Calculated properties

Crystal; Space group; System; Theory; Lattice constant a [Å]; Lattice constant c [Å]; Density [g/cm³]; Mean distance to the nearest neighbour [Å]; Shortest distance from N to its first shell of neighbours [Å]; Longest distance from N to its first shell of neighbours [Å]
V3Ga3N8; P-6; -1.5% strain applied along the [0001] axis; DFT-PBEsol; 8.174; 3.089; 4.404; 1.788; 1.732; 1.987